DFT results

[rVV10] V2CdCl6 [C2/m] (remark: not the ground state): lowest optical phonon at the zone centre (negative if imaginary) = 45.24 cm⁻¹
[PET-OMAD-S (machine-learned potential)] orthorhombic SrCuO2, -2% biaxial strain in the (010) plane: lowest optical phonon at the zone centre (negative if imaginary) = 80.28 cm⁻¹